Task: estimate the r²SCAN on PBEsol geometries result for random substitution of rhodium by nitrogen in orthorhombic RhSi (rhodium silicide) in Pnma (Rh-site fraction 12%, overall site fraction 6.0/100) (remark: many defects may have changed form on relaxing).
Answer: approximate relative contribution of silicon to the PDOS at EF 12 %, approximate relative contribution of rhodium to the PDOS at EF 86 % and approximate relative contribution of nitrogen to the PDOS at EF 2 %

Q: What does r²SCAN ΔSCF on r²SCAN+rVV10 geometries give for a Si atom (in C3H9ClSbSeSi; bonded to 3 C and Se) of the adsorbed product of the step O-SbCl2* + Se(SiMe3)2 → O-SbCl(Se(SiMe3))* + SiMe3Cl (earlier: SbCl3 binds at O-H and loses Cl as HCl) on α-cristobalite SiO2(101) with 4.9 single silanols per nm² (coverage 0.61 per nm²) (remark: its lab check passed, but had no case like this; the product may have lower forms; less sure, as electrons probably drifted into a level that the hole pulls down)?
A: The Si 2p3/2 binding energy (referenced to the vacuum level of the adsorbate-free surface, calibrated to one measured line) is 105.91 eV, the Si 2p3/2 chemical shift referenced to the substrate's own Si 2p3/2 line is -2.73 eV and the final-state contribution to the Si 2p3/2 core-level shift relative to the substrate peak is -0.82 eV.

Task: estimate the rev-vdW-DF2 result for Al(CH3)3/Rh(111) with 1.3 acac nm⁻² preadsorbed (1.57 nm² cell, acac: acetylacetonate) (remark: this method missed its lab check on clean surfaces; the clean surface's cell may differ in width).
Answer: adsorption energy penalty vs. the clean surface (positive = weaker binding) 0.06 eV

Q: What does r²SCAN+rVV10//rev-vdW-DF2 give for the reaction MoOCl4* → MoCl4* + O* on Mo(110) precovered with 5.3 NH per nm² (1.12 nm² cell) (remark: the same calculation in rev-vdW-DF2 missed its lab check on clean surfaces' barriers; the layer rearranges into a higher form than its reference, and a lower one may exist; any barrier to entering the layer is left out)?
A: The apparent activation energy relative to the gas-phase reactant is -6.27 eV.

Q: What does harmonic transition-state theory on r²SCAN+rVV10//rev-vdW-DF2 give for the elementary step CH3F* → CH3* + F* at the Si/Ti-terminated (0001) surface of Ti5Si3 (remark: the same calculation in rev-vdW-DF2 missed its lab check on barriers; run without spin, with rev-vdW-DF2's change with spin added; the program warned about an electronic state)?
A: The log10(k1/s⁻¹), forward step, T = 200 °C is 8.1, the log10(k1/s⁻¹), forward step, T = 300 °C is 9.1, the log10(k1/s⁻¹), forward step, T = 400 °C is 9.7, the lg(k_rev/s⁻¹) at 300 °C, site-normalised, unit coverages is -25.9 and the log10 of the probability of reaction per surface impingement from the gas at 300 °C is -0.6.

Task: estimate the PBE0-D3(BJ)//ωB97X-D3(BJ) result for the gas-phase dissociative ionization e⁻ + Co(acac)(C2H4) → Co(C2H4)⁺ + acac + 2 e⁻ (acac: acetylacetonato) (remark: not checked against measurements).
Answer: thermochemical reaction threshold ΔE(0 K) 10.76 eV

Q: What does r²SCAN+rVV10 give for Zn_6/4H-SiC(0001) with each topmost Si atom capped by one H (most stable flat-lying geometry)?
A: The shortest intracluster Zn–Zn distance is 2.54 Å, the nearest-neighbour distance to surface H is 2.56 Å, the Σq_Bader over the cluster atoms is 0.15 e, the net spin magnetization of the cluster by Hirshfeld partitioning is 0.0 μ_B and the E_adh (vs. isolated cluster at its as-adsorbed geometry, positive if bound) is 1.07 eV.

Q: What does r2SCAN give for interstitial H in a non-crystalline In-Ga-Sn mixed oxide (In:Ga:Sn = 4:1:1 by moles of metal) (-1 charge state, Sn–OH–In hydroxyl, d(Sn–O) = 2.15 Å, d(In–O) = 2.21 Å, d(H···O) = 1.87 Å to the next O) (remark: a learned potential made the glass; this method's wavenumbers just missed their lab check)?
A: The harmonic vibrational frequency of the O-H stretch is 3503 cm-1, the r(O–H) is 0.976 Å and the q_Bader(H) is 0.60 e.

Q: What does HISS give for C on N's site next to a vacancy of N in β-Si3N4 in P63/m (on the N site with 3 Si neighbours at a mean 1.74 Å and the N site with 3 Si neighbours at a mean 1.74 Å, net spin 0 μB at charge -2 and 1 μB at charge -3) (remark: the pair isn't bound at some charges; such values missed their lab check)?
A: The relaxation energy in charge state -2, from the equilibrium geometry of charge state -3 is 0.99 eV, the electron–phonon coupling strength (Huang–Rhys factor) in charge state -2, from the geometry of charge state -3 is 15, the effective phonon energy at charge -2, -2/-3 configuration coordinate is 56 meV, the relaxation energy in charge state -3, from the equilibrium geometry of charge state -2 is 0.87 eV, the electron–phonon coupling strength (Huang–Rhys factor) in charge state -3, from the geometry of charge state -2 is 14 and the effective phonon energy at charge -3, -2/-3 configuration coordinate is 52 meV.

Task: estimate the HISS result for a Hf monovacancy neighboring interstitial H (V_{Hf}–H_{i}) in monoclinic hafnium oxide in P21/c (spin state with total moment 0 μB for defect charge +1 and 1 μB for defect charge 0, metastable form of the defect at charge +1) (remark: may be a broken-symmetry spin state; from an extrapolated curve; such values missed their lab check).
Answer: relaxation energy in charge state +1, from the equilibrium geometry of charge state 0 1.27 eV and electron–phonon coupling strength (Huang–Rhys factor) in charge state +1, from the geometry of charge state 0 42

Task: estimate the PBEsol on HSE06 geometries result for Mg on Ga's site next to Si on Ga's site in β-Ga2O3 in C2/m (charge +1, spin 1/2, on the Ga site with 4 O at a mean 1.84 Å and the Ga site with 6 O at a mean 2.00 Å, about C1 symmetry, nucleus: Ga with 6 O at 1.94 to 2.09 Å, 2.09 Å from the atom with the most spin) (remark: the isotropic part lacks core polarization).
Answer: isotropic hf interaction constant a of ⁶⁹Ga -40.9 MHz and axial hyperfine coupling constant b of ⁶⁹Ga (with A∥ = a + 2b) -0.40 MHz

Task: estimate the HSE06 result for substitutional F on the O site neighboring substitutional Ga on the Zr site (FO–GaZr) in monoclinic zirconia (charge +1, spin 1/2, on the O site with 3 Zr at a mean 2.09 Å, about C1 symmetry, nucleus: O with 1 Ga at 2.12 Å and 2 Zr at 2.30 to 2.33 Å, with the most spin) (remark: a lower, rearranged state exists).
Answer: p contribution to the site's PAW-sphere spin magnetisation 0.707 electrons

Task: estimate the r2SCAN result for substitutional Ru on the N site (RuN) in tetragonal N5Ta4 in I4/m (lowest-energy inequivalent site) (remark: not checked against measurements).
Answer: solution energy of Ru relative to bulk Ru and N2 4.07 eV

Task: estimate the r2SCAN result for a Ga vacancy near the interface of Al2SiO5 on GaN(0001) (6.1 Å into the GaN from interface 1, the Ga face, (0001), of GaN against Al2SiO5, at a site bonded to 4 N, Fermi level at the VBM of GaN, against α-Ga) (remark: one site in one model; the defect moves or rebonds away from this site; not converged with the cell's size; not checked against measurements).
Answer: formation energy for a defect charge of +4 7.35 eV and formation energy for a defect charge of +3 6.95 eV

Q: What does r²SCAN+rVV10 give for single Nb atom on free-standing ML h-BN with an N-rich 5-7 tilt grain boundary (N-N bonds, misorientation 21.8°) (adsorbed from above) (remark: this method missed its lab check)?
A: The out-of-plane position relative to the sheet centre plane is 2.37 Å.

Task: estimate the r²SCAN+rVV10 result for (111)-oriented polar orthorhombic Hf0.5Zr0.5O2 (space group Pca2_1) between short-circuited (0001)-oriented ruthenium electrodes (6 cation planes thick, ordered alloy, hcp Ru strained to fit the film, abrupt single-domain model, polarization counted from cubic fluorite, with In in place of all the outermost cations and 1/2 O removed for each outermost cation at its top interface, polarized away from the top interface, at the interface that the polarization points away from) (remark: not checked against measurements; the film reconstructed here).
Answer: interfacial separation (outermost film cations to first electrode plane) 2.75 Å, out-of-plane buckling of the electrode's atomic layer adjacent to the film 0.14 Å, total Bader charge in the interface-side half of the electrode slab 2.30 e/nm², mean Bader charge on the outermost oxygen atoms of the film -1.04 e and largest outward offset of the film's O from its terminal cation layer 1.62 Å

Task: estimate the HISS result for N on O's site in rutile GeO2 in P42/mnm (net spin 1 μB at charge +4 and 0 μB at charge +3, in a metastable form at charge +3) (remark: it has rearranged away from the named sites; the same atoms are lower as another defect; one charge is never the lowest (negative U)).
Answer: configuration coordinate displacement ΔQ for the +4/+3 transition 2.49 amu^½ Å and ΔR_max between charge states +4 and +3 0.22 Å

Q: What does LAK on r²SCAN geometries give for a Zn atom (bonded to 4 O at 1.89 to 2.10 Å) in indium zinc oxide (amorphous, 1 In per 3 Zn) (undefected host, quenched structure no. 6) (remark: such values missed their lab check; a learned potential made the glass)?
A: The ⁶⁷Zn NQCC (C_Q) is -28.0 MHz.

Task: estimate the optB88-vdW//rev-vdW-DF2 result for the reaction TiBr4* → TiBr3* + Br* on Al-terminated γ-TiAl(110) precovered with 6.6 C2H5 per nm² (lateral cell area: 1.37 nm²) (remark: the same calculation in rev-vdW-DF2 missed its lab check on clean surfaces' barriers; the barrier may be too high, as the path starts above the reactants' lowest state; the surface itself rearranges; the layer rearranges into a higher form than its reference, and a lower one may exist; may include a further rebuilding of the surface).
Answer: apparent activation energy relative to the gas-phase reactant 1.31 eV

Task: estimate the RPBE on r²SCAN geometries result for interstitial Ni (Ni_{i}) diffusion in hexagonal Hf (hafnium) in P63/mmc (remark: the same calculation in r2SCAN missed its lab check; a lower path may be missing).
Answer: energy of the highest transition state relative to the substitutional impurity 1.08 eV

Task: estimate the transition-state theory on r²SCAN+rVV10 result for Cl on 1L 1T-HfS2 (one adsorbed atom) (remark: this method missed its lab check on barriers; the prefactor is assumed, and may be tenfold off).
Answer: single-path hopping rate in the most favourable direction at 25 °C 3.7e+09 s⁻¹, single-path hopping rate in the most favourable direction at 100 °C 2e+10 s⁻¹, single-path hopping rate in the most favourable direction at 250 °C 1.6e+11 s⁻¹ and single-path hopping rate in the most favourable direction at 400 °C 5.2e+11 s⁻¹

Task: estimate the harmonic transition-state theory on optB88-vdW//rev-vdW-DF2 result for the reaction CHCC* → CH* + C2* on Al/Cu-terminated θ-CuAl2(101) (remark: the same calculation in rev-vdW-DF2 missed its lab check on barriers; the surface itself rearranges).
Answer: log10(k1/s⁻¹), forward step, T = 200 °C -1.2, log10(k1/s⁻¹), forward step, T = 300 °C 1.2, log10(k1/s⁻¹), forward step, T = 400 °C 3.0 and lg(k_rev/s⁻¹) at 300 °C, site-normalised, unit coverages 8.4

Q: What does CCSD(T)//ωB97X-D3(BJ) give for the gas-phase dissociative ionization e⁻ + GeMe3(SMe) → GeMe2(SMe) + CH3⁺ + 2 e⁻ (remark: not checked against measurements)?
A: The thermochemical reaction threshold ΔE(0 K) is 13.17 eV.

Task: estimate the r²SCAN-D4//ωB97X-D3(BJ) result for the reactant complex of the gas-phase abstraction TaH3Cp2 + Cl → TaH2Cp2 + HCl (spin multiplicity 2) (remark: not checked against measurements; strong spin-orbit coupling is left out).
Answer: relative enthalpy at 298 K (vs. separated reactants) -52.1 kJ mol⁻¹